Simulation summary

According to ωB97M-V/C-PCM//B3LYP-D4 with no outer waters, the formation of [Ce(C₅H₇O₂)₂(H₂O)₄]⁺ from [Ce(C₅H₇O₂)(H₂O)₇]²⁺ and C₅H₇O₂⁻ with release of 3 H₂O in aqueous solution (ligand, in any protonation state: acetylacetonate) (remark: the same calculation in ωB97M-V/SMD missed its lab check) has a log₁₀ K_bind (25 °C) of 14.3.

At the ωB97M-V/SMD//B3LYP-D4 with no outer waters level, the anation of [Ir(H₂O)₆]³⁺ by C₃H₃N₂⁻ in aqueous medium to yield [Ir(C₃H₄N₂)(OH)(H₂O)₄]²⁺ and H₂O (ligand, in any protonation state: imidazole) (remark: this method missed its lab check; the method's mean absolute error on like measurements is 9.3 log units) shows a log₁₀ K_bind (25 °C) of 34.3 and a standard reaction free energy ΔG° at 25 °C of -195.9 kJ/mol.

At the LC-ωPBE-D3(BJ)/SMD//B3LYP-D4 with no outer waters level, the solution-phase equilibrium C₃H₂O₄²⁻ + [VO(H₂O)₅]²⁺ ⇌ [VO(C₃H₂O₄)(H₂O)₃]⁰ + 2 H₂O (solvent: water) (ligand, in any protonation state: malonate) (remark: the same calculation in ωB97M-V/SMD missed its lab check; the method's mean absolute error on like measurements is 10.4 log units) shows a log₁₀ K_bind (25 °C) of 22.9.

At the ωB97M-V/SMD//B3LYP-D4 with no outer waters level, the complex formation equilibrium [V(H₂O)₆]³⁺ + C₄H₄O₆²⁻ ⇄ [V(C₄H₄O₆)(H₂O)₄]⁺ + 2 H₂O in aqueous medium (ligand, in any protonation state: L-tartrate) (remark: this method missed its lab check; the method's mean absolute error on like measurements is 9.3 log units) shows a log₁₀ K_bind (25 °C) of 21.6 and a standard reaction free energy ΔG° at 25 °C of -123.2 kJ/mol.

According to ωB97M-V/C-PCM//B3LYP-D4 with no outer waters, the aqueous equilibrium [Pb(H₂O)₆]²⁺ + C₁₀H₁₂N₂O₈⁴⁻ ⇌ [Pb(C₁₀H₁₂N₂O₈)]²⁻ + 6 H₂O (ligand, in any protonation state: ethylenediaminetetraacetate) (remark: the same calculation in ωB97M-V/SMD missed its lab check) has a log₁₀ K_bind (25 °C) of 55.1.

According to r²SCAN-D4/SMD//B3LYP-D4 with no outer waters, the aqueous-phase ligand exchange equilibrium [Bi(NH₃)₂(H₂O)₆]³⁺ + NH₃ ⇄ [Bi(NH₃)₃(H₂O)₅]³⁺ + H₂O (remark: the same calculation in ωB97M-V/SMD missed its lab check; the method's mean absolute error on like measurements is 10.1 log units) has a log₁₀ K_bind (25 °C) of 4.0.

At the ωB97M-V/SMD//B3LYP-D4 with 12 explicit outer waters level, [Co(C₂H₈N₂)(H₂O)₄]³⁺(aq) + C₂H₈N₂(aq) ⇌ [Co(C₂H₈N₂)₂(H₂O)₂]³⁺(aq) + 2 H₂O (ligand, in any protonation state: ethylenediamine) (remark: this method missed its lab check; the method's mean absolute error on like measurements is 2.5 log units; a structure keeps a stray imaginary mode) shows a log₁₀ K_bind (25 °C) of 19.1 and a standard reaction free energy ΔG° at 25 °C of -109.0 kJ/mol.

At the ωB97M-V/C-PCM//B3LYP-D4 with no outer waters level, the aqueous complexation [Ga(C₃H₂O₄)₂(H₂O)₂]⁻ + C₃H₂O₄²⁻ = [Ga(C₃H₂O₄)₃]³⁻ + 2 H₂O (ligand, in any protonation state: malonate) (remark: the same calculation in ωB97M-V/SMD missed its lab check) shows a log₁₀ K_bind (25 °C) of 17.1.

According to ωB97M-V/SMD//B3LYP-D4 with no outer waters, the aqueous equilibrium [Ba(H2O)9]²⁺ + Br⁻ ⇌ [BaBr(H2O)7]⁺ + 2 H2O (remark: this method missed its lab check; the method's mean absolute error on like measurements is 9.3 log units) has a log₁₀ K_bind (25 °C) of 3.6 and a standard reaction free energy ΔG° at 25 °C of -20.7 kJ/mol.

At the r²SCAN-D4/SMD//B3LYP-D4 with 12 explicit outer waters level, the aqueous equilibrium [Ir(H2O)6]³⁺ + C2H4NO2⁻ ⇌ [Ir(C2H4NO2)(H2O)4]²⁺ + 2 H2O (ligand, in any protonation state: glycinate) (remark: the same calculation in ωB97M-V/SMD missed its lab check; the method's mean absolute error on like measurements is 2.9 log units) shows a log₁₀ K_bind (25 °C) of 19.0.

According to LC-ωPBE-D3(BJ)/SMD//B3LYP-D4 with no outer waters, [Ce(H₂O)₈]³⁺(aq) + C₂H₄O₇P₂⁴⁻(aq) ⇌ [Ce(C₂H₄O₇P₂)(H₂O)₄]⁻(aq) + 4 H₂O (ligand, in any protonation state: 1-hydroxyethane-1,1-diphosphonate) (remark: the same calculation in ωB97M-V/SMD missed its lab check; the method's mean absolute error on like measurements is 10.4 log units) has a log₁₀ K_bind (25 °C) of 34.1.

At the LC-ωPBE-D3(BJ)/SMD//B3LYP-D4 with no outer waters level, the complexation reaction [Sr(H₂O)₉]²⁺ + Br⁻ → [SrBr(H₂O)₆]⁺ + 3 H₂O in water (remark: the same calculation in ωB97M-V/SMD missed its lab check; the method's mean absolute error on like measurements is 10.4 log units) shows a log₁₀ K_bind (25 °C) of 4.4.

At the PBE0-D3(BJ)/SMD//B3LYP-D4 with no outer waters level, the aqueous equilibrium [Cu(H2O)6]²⁺ + C8H4O4²⁻ ⇌ [Cu(C8H4O4)(H2O)5] + H2O (ligand, in any protonation state: phthalate) (remark: the same calculation in ωB97M-V/SMD missed its lab check; the method's mean absolute error on like measurements is 10.0 log units) shows a log₁₀ K_bind (25 °C) of 14.7.

According to r²SCAN-D4/SMD//B3LYP-D4 with 12 explicit outer waters, [Ir(H₂O)₆]³⁺(aq) + SO₄²⁻(aq) ⇌ [Ir(SO₄)(H₂O)₅]⁺(aq) + H₂O (ligand, in any protonation state: sulfate) (remark: the same calculation in ωB97M-V/SMD missed its lab check; the method's mean absolute error on like measurements is 2.9 log units) has a log₁₀ K_bind (25 °C) of 5.7.

According to ωB97M-V/SMD//B3LYP-D4 with 12 explicit outer waters, the aqueous-phase ligand substitution step [Sn(H₂O)₅]²⁺ + NH₂OH ⇄ [Sn(NH₂OH)(H₂O)₄]²⁺ + H₂O (ligand, in any protonation state: hydroxylamine) (remark: this method missed its lab check; the method's mean absolute error on like measurements is 2.5 log units) has a log₁₀ K_bind (25 °C) of 0.4 and a standard reaction free energy ΔG° at 25 °C of -2.4 kJ/mol.

At the LC-ωPBE-D3(BJ)/SMD//B3LYP-D4 with no outer waters level, [Ga(NO₃)₂(H₂O)₄]⁺(aq) + NO₃⁻(aq) ⇌ [Ga(NO₃)₃(H₂O)₃](aq) + H₂O (ligand, in any protonation state: nitrate) (remark: the same calculation in ωB97M-V/SMD missed its lab check; the method's mean absolute error on like measurements is 10.4 log units) shows a log₁₀ K_bind (25 °C) of 0.8.

At the ωB97M-V/C-PCM//B3LYP-D4 with no outer waters level, [GaBr(H₂O)₅]²⁺ + Br⁻ = [GaBr₂(H₂O)₄]⁺ + H₂O in aqueous solution (remark: the same calculation in ωB97M-V/SMD missed its lab check) shows a log₁₀ K_bind (25 °C) of 7.8.

According to PBE0-D3(BJ)/SMD//B3LYP-D4 with 12 explicit outer waters, [Ga(H₂O)₆]³⁺(aq) + C₄H₁₃N₃(aq) ⇌ [Ga(C₄H₁₃N₃)(H₂O)₃]³⁺(aq) + 3 H₂O (ligand, in any protonation state: diethylenetriamine) (remark: the same calculation in ωB97M-V/SMD missed its lab check; the method's mean absolute error on like measurements is 3.3 log units) has a log₁₀ K_bind (25 °C) of 18.0.

According to ωB97M-V/SMD//B3LYP-D4 with 12 explicit outer waters, the formation of [Sc(C₂O₄)₂(H₂O)₃]⁻ from [Sc(C₂O₄)(H₂O)₅]⁺ and C₂O₄²⁻ in aqueous solution with release of 2 H₂O (ligand, in any protonation state: oxalate) (remark: this method missed its lab check; the method's mean absolute error on like measurements is 2.5 log units) has a log₁₀ K_bind (25 °C) of 7.3 and a standard reaction free energy ΔG° at 25 °C of -41.9 kJ/mol.

According to ωB97M-V/SMD//B3LYP-D4 with 12 explicit outer waters, [RuI(H₂O)₅]²⁺ + I⁻ = [RuI₂(H₂O)₄]⁺ + H₂O in aqueous solution (remark: this method missed its lab check; the method's mean absolute error on like measurements is 2.5 log units) has a log₁₀ K_bind (25 °C) of 1.1 and a standard reaction free energy ΔG° at 25 °C of -6.5 kJ/mol.